Within DFT (PBEsol), TiAu2 (space group I4/mmm) (-0.8% biaxial strain in the (001) plane) is found to have a (001) out-of-plane strain of 0.710 %.
Ba2TiSnO6 (space group P4/mmm) (+1% biaxial strain in the (001) plane) was studied in DFT (PBE), where its (001) out-of-plane strain equals -0.656 %.
Within DFT (PBE), Mn₃AgN (space group P-4m2, no. 115) (-1% (001) biaxial strain) is found to have a (001) out-of-plane strain of 0.676 %.
Within DFT (PBE), Fe₂Pt₃Pd₃ (space group P4mm, no. 99) (-1.5% (001) biaxial strain) is found to have a (001) out-of-plane strain of 1.877 %.
Within DFT (PBEsol), Co₃Pt₂Cu₃ (space group P4mm, no. 99) (-3% (001) biaxial strain) is found to have a (001) out-of-plane strain of 3.748 %.
Mn₃Al (space group I4/mmm, no. 139) (-1% (001) biaxial strain) was studied in DFT (PBEsol), where its (001) out-of-plane strain equals 1.629 %.
InAlSb2 (space group P-4m2) (+0.5% biaxial strain in the (001) plane) was studied in DFT (PBEsol), where its (001) out-of-plane strain equals -0.529 %.
Within DFT (PBEsol), Ir₂GeSi₂ (space group I4/mmm, no. 139) (+0.75% (001) biaxial strain) is found to have a (001) out-of-plane strain of -0.652 %.
Within DFT (PBE), Fe₂Co₃Ni₃ (space group P-4m2, no. 115) (-2% (001) biaxial strain) is found to have a (001) out-of-plane strain of 2.389 %.
HfZrSi2O8 (space group I-4m2) (-1.5% biaxial strain in the (001) plane) was studied in DFT (PBEsol), where its (001) out-of-plane strain equals 1.025 %.
Sr₂TiRuO₆ (space group P4/mbm, no. 127) (-2% (001) biaxial strain) was studied in DFT (PBE), where its (001) out-of-plane strain equals 1.548 %.
Within DFT (PBE), CuAu-type InGaP₂ (-1.5% (001) biaxial strain) is found to have a (001) out-of-plane strain of 1.411 %.
Within DFT (PBEsol), WSiC₂ (space group I-42d, no. 122) (-2% (001) biaxial strain) is found to have a (001) out-of-plane strain of 2.600 %.
B2 LuAu (+1% (001) biaxial strain) was studied in DFT (r2SCAN) (remark: doubtful), where its (001) out-of-plane strain equals -1.723 %.
Within DFT (PBE), kesterite Cu₂ZnSnSe₄ (space group I-4, no. 82) (+2% (001) biaxial strain) is found to have a (001) out-of-plane strain of -2.420 %.
alpha-Ta5Si3 (space group I4/mcm) (-1% biaxial strain in the (001) plane) was studied in DFT (LDA), where its (001) out-of-plane strain equals 0.817 %.
Within DFT (PBE), scheelite LaNbO₄ (+2% (001) biaxial strain) is found to have a (001) out-of-plane strain of -1.708 %.
MgZn₃O₄ (space group I-42m, no. 121) (-1.5% (001) biaxial strain) was studied in DFT (PBE), where its (001) out-of-plane strain equals 2.136 %.
Within DFT (PBE), HfZrNbN₃ (space group I4mm, no. 107) (+1.6% (001) biaxial strain) is found to have a (001) out-of-plane strain of -0.698 %.
Within DFT (PBE), ScGeSbTe4 (space group I-4m2) (-0.75% biaxial strain in the (001) plane) is found to have a (001) out-of-plane strain of 0.120 %.
Within DFT (PBEsol), tetragonal BaTiO₃ (space group P4mm, no. 99) (-0.5% (001) biaxial strain) is found to have a (001) out-of-plane strain of 0.692 %.
Within DFT (PBEsol), cristobalite-type BPO₄ (-0.8% (001) biaxial strain) is found to have a (001) out-of-plane strain of 0.438 %.
Within DFT (PBEsol), MnCoPtNi (space group Pmmm, no. 47) (+1.5% (001) biaxial strain) (remark: doubtful) is found to have a (001) out-of-plane strain of -1.094 %.
Within DFT (PBEsol), MnFePd₃Ni₃ (space group P-4m2, no. 115) (-2% (001) biaxial strain) is found to have a (001) out-of-plane strain of 2.258 %.